[HSE06] Ba5SnIr4O18 (P1): calculated smallest direct band-gap energy E_g,dir = 0.90 eV
[r2SCAN] (100)-oriented Cu2ZnSiTe2S2 surface (C2): ionization potential = 4.74 eV
[r2SCAN] Cu7Au5 (P4/mmm): theoretical density = 14.06 g/cm3, energy above the lowest-energy combination of other phases = 13 meV per atom, E_coh = 3.74 eV atom⁻¹, total DOS at the Fermi energy = 0.28 per eV per atom
[r2SCAN] Ra2Ti3Nb4O18 (P21/c): formation energy from the elements = -3.18 eV atom⁻¹
[HSE06] Mn2ZrS6 (P-3m1): calculated smallest direct band-gap energy E_g,dir = 0.60 eV
[r2SCAN+U] Zn2MnPd2O8 (C2/m): formation energy from the elements = -1.21 eV atom⁻¹
[the study of doping limits (r2SCAN, against HSE06's band edges)] ZnAlPS (R3m): n-type dopability limit below the conduction-band minimum (CBM) = 0.69 eV, p-type pinning energy relative to the VBM = 0.73 eV
[r2SCAN] Lu2Ru2O7 (Fd-3m): shear modulus = 99 GPa, elastic modulus = 258 GPa
[r2SCAN+rVV10] RbCu2TaTe4 (Ama2): formation energy from the elements = -0.53 eV atom⁻¹
[r2SCAN] (103)-oriented Ca7Ge3N2 surface (I4/mmm): surface energy γ = 0.57 J/m2
[r2SCAN+rVV10] LiCuIn2Se4 (I-4), (211) surface: surface energy γ = 0.68 J/m2
[RPBE] (010)-oriented HfBi surface (Cmcm): DFT-RPBE ΔΔE_ads(C − O) = 2.81 eV
[r2SCAN] Ba4InTaO8 (Cmmm): atomic volume = 16.6 A^3/atom
[r2SCAN] AlPO4 (P2_1): formation energy from the elements = -2.85 eV atom⁻¹ [observed: AlPO4 (phase not stated): formation enthalpy = -1733.8 kJ/mol, or -2.9949 eV/atom (single crystal, 298 K)]
[r2SCAN+rVV10, against HSE06's band edges] β-GeS2 (P2_1/c), substitutional vanadium on the Ge site: donor depth below E_c = 2.58 eV, acceptor energy level E_A measured from the top of the valence band = 2.14 eV, ionization energy of the deepest defect level, measured from the nearer band edge = 1.33 eV, defect luminescence band maximum = 1.79 eV, classical capture barrier = 2.34 eV
[r2SCAN] Y36TaW5O72 (P-1): formation energy from the elements = -3.63 eV atom⁻¹